V2Nb2CN3 in P4mm, #99
functional: r²SCAN
ρ: 7.144 g/cc
average nearest-neighbor distance: 2.063 angstrom
lattice constant a: 3.051 angstrom
length of lattice vector c: 8.534 angstrom
avg. NN distance at the V site (6 neighbors): 2.128 angstrom